Ta5Nb4 [Fmmm], -0.75% uniaxial strain along [010]
functional: hybrid DFT (HSE06)
theoretical bandgap energy: 0.00 eV

MnPb4 [Fmmm], +1% biaxial strain in the (001) plane
functional: DFT-PBEsol
remark: not the ground state
theoretical bandgap energy: 0.00 eV

LaGdNi4Ga2 [P-6m2], at 8 GPa
functional: DFT (r2SCAN)
magnetic moment: 0.90 μB per atom

CaPb3Ge2O8 [C2], -0.5% uniaxial strain along [010]
functional: hybrid DFT (HSE06)
unit-cell edge length a: 6.975 angstrom
cell length b: 9.794 angstrom
lattice parameter c: 6.971 angstrom
density: 7.177 g cm⁻³
average nearest-neighbor distance ⟨dNN⟩: 1.932 angstrom
d_min(Ca–first shell): 2.371 angstrom